DFT results

copper (Fm-3m), Cl-O pair (Cl on Cu's site and interstitial O), 108-site cell, 3.02 Å separation, no common host neighbours, O with 6 Cu neighbours by RPBE on rescaled r2SCAN geometries (remark: not checked against measurements) → binding energy (positive if they attract) 0.376 eV